First-principles data

| Crystal | Functional | Remark | Result |
|---|---|---|---|
| amorphous Zr-Nb-La-O (cation ratio Zr:Nb:La = 52:33:15) | r2SCAN+rVV10 | a learned potential made the glass | density 5.326 g/cm³; Young's modulus 103 GPa; mean coordination of the cations 6.41; mean bond length 2.156 Å; formation energy -3.41 eV/atom |
| amorphous Zn-Al-O (cation ratio Zn:Al = 60:40) | r2SCAN+rVV10 | a learned potential made the glass | density 4.447 g/cm³; Young's modulus 109 GPa; mean coordination of the cations 4.26; mean bond length 1.905 Å; formation energy -2.31 eV/atom |
| amorphous Zr21.1Al10Y5.9O56.7N6.3 | r2SCAN+rVV10 | a learned potential made the glass | density 5.079 g/cm³; Young's modulus 146 GPa; mean coordination of the cations 5.96; mean bond length 2.112 Å; formation energy -3.38 eV/atom |
| amorphous Al25Si9.3Zr8O28.8N28.8 | r2SCAN+rVV10 | a learned potential made the glass | density 3.690 g/cm³; Young's modulus 178 GPa; mean coordination of the cations 4.58; mean bond length 1.909 Å; formation energy -2.25 eV/atom |
| amorphous Si76Al24 oxynitride with 18% N | r2SCAN+rVV10 | a learned potential made the glass | density 2.562 g/cm³; Young's modulus 107 GPa; mean coordination of the cations 4.05; mean bond length 1.686 Å; formation energy -2.59 eV/atom |
| amorphous arsenic-antimony-selenium (48 at.% As, 11.5 at.% Sb and 40.5 at.% Se) | a learned potential | - | density 4.588 g/cm³; number density 33.71 atoms/nm³; mean coordination 2.629 |
| amorphous Al-Ta-Ti-O (cation ratio Al:Ta:Ti = 74:14:12) | r2SCAN+rVV10 | a learned potential made the glass | density 4.217 g/cm³; Young's modulus 144 GPa; mean coordination of the cations 4.85; mean bond length 1.855 Å; formation energy -3.19 eV/atom |
| amorphous Nb69Hf23Ta8 oxide | r2SCAN+rVV10 | a learned potential made the glass | density 5.388 g/cm³; Young's modulus 83.6 GPa; mean coordination of the cations 5.77; mean bond length 1.996 Å; formation energy -3.03 eV/atom |
| amorphous arsenic-selenium-sulfur (60 at.% As, 6.8 at.% Se and 33.2 at.% S) | a learned potential | - | density 3.633 g/cm³; number density 35.89 atoms/nm³; mean coordination 2.60 |
| amorphous Al25.1Hf11.7Si5O32.6N25.6 | r2SCAN+rVV10 | a learned potential made the glass | density 5.426 g/cm³; Young's modulus 173 GPa; mean coordination of the cations 4.73; mean bond length 1.937 Å; formation energy -2.43 eV/atom |
| amorphous zirconium-phosphorus (78 at.% Zr and 22 at.% P) | r2SCAN | a learned potential made the glass | density 6.250 g/cm³; mean coordination 12.0; mean bond length 3.097 Å; formation energy -0.627 eV/atom |
| amorphous Sn-Al-In-Ga-O (cation ratio Sn:Al:In:Ga = 29:25:24:22) | r2SCAN+rVV10 | a learned potential made the glass | density 5.771 g/cm³; Young's modulus 138 GPa; mean coordination of the cations 5.34; mean bond length 2.007 Å; formation energy -2.16 eV/atom |